Calculated properties

DD-PBE0 on HSE06 geometries gives Al on Ga's site next to Li on Ga's site in wurtzite GaN (P63mc) (charge 0, spin 1, about C1 symmetry, nucleus: Ga with 4 N at 1.93 to 1.95 Å, 1.95 Å from the atom with the most spin, the lower in isotropic coupling's size of 2 such) (remark: the isotropic part lacks core polarization) an A_iso(⁶⁹Ga) of -47.6 MHz and a Ga-69 dipolar hyperfine constant A_dip (A∥ = A_iso + 2A_dip) of -0.74 MHz.